Computed values

Pt3SSe3Te2 (Cm), neutral Te antisite on the Se site (TeSe) (site 1 of 3), 27 atoms/cell by HSE06+D3(BJ) -> density of states N(E) averaged over approximately EF ± 0.4 eV 0.146 states/eV per atom
Cu3Ag5 (Cm) by HISS -> density of states N(E) averaged over approximately EF ± 0.4 eV 0.223 states/eV per atom
Al4InRh5 (P4/mmm), Tl incorporated on the Al sublattice (TlAl) (site 1 of 2), 1/16 substitution by r²SCAN -> density of states N(E) averaged over approximately EF ± 0.4 eV 0.260 states/eV per atom
AlBa3O5 (I4/mcm) by r2SCAN+SOC -> density of states N(E) averaged over approximately EF ± 0.4 eV 0.795 states/eV per atom
PtHfSe3Te (Cm) by r2SCAN+D3(BJ) -> density of states N(E) averaged over approximately EF ± 0.4 eV 0.172 states/eV per atom
Ca7Sr (Fm-3m) by HSE12 -> density of states N(E) averaged over approximately EF ± 0.4 eV 0.857 states/eV per atom
TiRu5Al4 (P4/mmm), neutral Al vacancy (site 2 of 2), 40-atom cell by HSE06 -> density of states N(E) averaged over approximately EF ± 0.4 eV 0.567 states/eV per atom
Ni3PdCa2As4 (P-4m2), In incorporated on the Pd sublattice (InPd), 1/4 substitution by PBEsol -> density of states N(E) averaged over approximately EF ± 0.4 eV 0.450 states/eV per atom
Ga3In4As2Sb5 (P1) by PBEsol -> density of states N(E) averaged over approximately EF ± 0.4 eV 0.512 states/eV per atom
full-Heusler AlCo2Mn, Cu incorporated on the Co sublattice (CuCo), doped with 25% copper by LDA -> density of states N(E) averaged over approximately EF ± 0.4 eV 0.687 states/eV per atom, electron spin polarization in an energy window around EF 26.52 %, net spin magnetic moment per cell 8.122 μ_B, maximum site-projected spin moment 2.704 μ_B
Zr5Sb3 (P63/mcm), neutral Zr interstitial, 32-atom cell by PBEsol -> density of states N(E) averaged over approximately EF ± 0.4 eV 0.732 states/eV per atom
PdSrSb (P6_3/mmc), Ag incorporated on the Pd sublattice (AgPd), 1/12 substitution by PBEsol -> density of states N(E) averaged over approximately EF ± 0.4 eV 0.562 states/eV per atom
Nb2Zr4Hf2CN7 (Cm), distant pair by PBEsol -> density of states N(E) averaged over approximately EF ± 0.4 eV 0.357 states/eV per atom, E(pair) − E(isolated defects) -0.033 eV
G-phase Al16Co7Ti6, Rh incorporated on the Co sublattice (RhCo) (site 1 of 2), 1/7 substitution by PBEsol -> density of states N(E) averaged over approximately EF ± 0.4 eV 0.722 states/eV per atom
4Ha-TaSe2, Sn incorporated on the Se sublattice (SnSe) (site 1 of 4), 1/32 substitution by r²SCAN (remark: doubtful: the cells may differ in a second way, such as a distortion that only some of them made, so their differences needn't come from the stated change) -> density of states N(E) averaged over approximately EF ± 0.4 eV 0.468 states/eV per atom
CuIrCa4 (C2/c) by r2SCAN+SOC -> density of states N(E) averaged over approximately EF ± 0.4 eV 0.522 states/eV per atom
Cu3AsS4 (P-43m), Te incorporated on the S sublattice (TeS), 1/16 substitution by r²SCAN -> density of states N(E) averaged over approximately EF ± 0.4 eV 0.371 states/eV per atom
Ga4Zn4Y3 (C2/m), neutral interstitial O (O_i), 33 atoms/cell by PBEsol -> density of states N(E) averaged over approximately EF ± 0.4 eV 0.259 states/eV per atom
Pd3AgSe6 (R3) by r²SCAN (remark: doubtful) -> density of states N(E) averaged over approximately EF ± 0.4 eV 0.436 states/eV per atom
VNiGa (I4mm), neutral Ni-on-V antisite, 27-atom cell by HSE06 -> density of states N(E) averaged over approximately EF ± 0.4 eV 0.518 states/eV per atom
Sn3Ge2 (C2), As substituting for Sn (site 1 of 6), 1 in 18 by LDA -> density of states N(E) averaged over approximately EF ± 0.4 eV 0.157 states/eV per atom
Pt4Ba2AsP (F222) by r2SCAN+D3(BJ) -> density of states N(E) averaged over approximately EF ± 0.4 eV 0.341 states/eV per atom, ΔH_mix relative to BaPt2P (I41/amd) and BaPt2As (I41/amd) -9.027 meV atom⁻¹
SnTaS3Se (P3m1), P incorporated on the S sublattice (PS) (site 2 of 3), 1/12 substitution by r2SCAN+D3(BJ) -> density of states N(E) averaged over approximately EF ± 0.4 eV 0.370 states/eV per atom
Ti2In5 (P4/mbm), Sn substituting for Ti, 1 in 8 by HSE06 -> density of states N(E) averaged over approximately EF ± 0.4 eV 0.451 states/eV per atom
CdI2-type PdTe2 by mBEEF -> density of states N(E) averaged over approximately EF ± 0.4 eV 0.446 states/eV per atom
Ca2SrBa9 (P4/mmm) by r²SCAN -> density of states N(E) averaged over approximately EF ± 0.4 eV 1.403 states/eV per atom
Ga3Ir4ScLa2 (C222), Ag incorporated on the Ir sublattice (AgIr) (site 3 of 3), 1/12 substitution by PBEsol -> density of states N(E) averaged over approximately EF ± 0.4 eV 0.568 states/eV per atom
Al4Ni3Co (C2/m), Cu incorporated on the Co sublattice (CuCo), 1/4 substitution by PBEsol -> density of states N(E) averaged over approximately EF ± 0.4 eV 0.478 states/eV per atom, net spin magnetic moment per cell 0.000 μ_B, maximum site-projected spin moment 0.000 μ_B
Co2RuW (P4/mmm) by PBEsol -> density of states N(E) averaged over approximately EF ± 0.4 eV 0.879 states/eV per atom
Zn8Hf3Sc (P3m1), neutral Zn monovacancy (VZn) (site 4 of 4), 36 atoms/cell by PBEsol -> density of states N(E) averaged over approximately EF ± 0.4 eV 0.905 states/eV per atom
Mg2HfZr3In2 (Fmmm) by HSE06 -> density of states N(E) averaged over approximately EF ± 0.4 eV 0.660 states/eV per atom, ΔH_mix relative to MgZr2In (P4/mmm) and MgHf2In (P4/mmm) -2.868 meV atom⁻¹
alpha-Ti (P63/mmc), Zn substituting for Ti, 1 in 36 by PBEsol -> density of states N(E) averaged over approximately EF ± 0.4 eV 1.246 states/eV per atom